Computed values

When the reaction O-H* + Hf(MeCp)2Me(OMe) → O-Hf(MeCp)2Me* + MeOH (Hf(MeCp)2Me(OMe) = methoxo(methyl)bis(methylcyclopentadienyl)hafnium) at a full inhibitor layer of acetic acid (bound by AcOH + OH* → C2H3O2* + H2O; 3.4 per nm²), less one molecule per cell, on a-SiO2 with a surface OH coverage of 4.1 per nm² (supercell area of 1.45 nm²) is calculated with r2SCAN+rVV10 (remark: one patch of a glass that a learned potential made; the slab has a lower form), the min of the two reacting H-O distances at the TS is 1.07 Å, the transition-state H-O distance of the reacting pairs, longer of the two is 1.35 Å, the min of the two reacting Hf-O distances at the TS is 2.19 Å and the transition-state Hf-O distance of the reacting pairs, longer of the two is 2.66 Å.